DFT results

Task: estimate the r2SCAN with independent particles and HSE06's gap, at long wavelengths result for Ca2Hf7O16 [R-3] (gap: HSE06, wavelength: 589, thickness: 500).
Answer: n(0) (IPA) 2.005 and zero-frequency birefringence at the independent-particle level 0.026

Q: What does r2SCAN with independent particles and HSE06's gap, at long wavelengths give for Cu2AlBSe4 [I-4] (gap: HSE06, wavelength: 800, thickness: 500)?
A: The n(0) (IPA) is 2.655 and the zero-frequency birefringence at the independent-particle level is 0.013.